amorphous-phase InGaZnO4, Zn atom (neighbours O at 1.91, 1.98, 2.08 and 2.24 Å; H at 1.79 Å; nearest metal In at 3.08 Å; 1.79 Å from the defect) at interstitial H (charge -1; as H on metal; nearest metals Zn at 1.8 Å, In at 2.0 Å, Ga at 2.8 Å, Ga at 3.1 Å and In at 3.2 Å) by r²SCAN (remark: such values missed their lab check; a learned potential made the glass; usually not the lowest form at this charge) => quadrupole coupling C_Q of ⁶⁷Zn -22.2 MHz, field-gradient asymmetry η 0.79